Calculated properties

(102) SrMg4Ni surface [Pmma], ISPIN = 1 by r2SCAN => surface energy γ 0.72 J/m2
Ca3ZnAl [Cmcm] by r2SCAN => second-highest principal plasma energy divided by the highest 0.99, fraction of incident solar radiation absorbed by a flat surface 34 %, localized surface plasmon resonance quality factor −ε_1/ε_2 at 1550 nm 0.83, R at 1550 nm 78 %, ΔR between polarizations at 1550 nm 5 points
Pr4AsS3 [R-3m], ISPIN = 1 by r2SCAN => crystal density 5.99 g/cc, DOS at E_F 0.421 per eV per atom
Zr2TiN [Immm] by phonons alone in r²SCAN, at 300 K => electron mean free path λ (300 K) 5.0 nm, ρ_ph(300 K) 35.18 μΩ·cm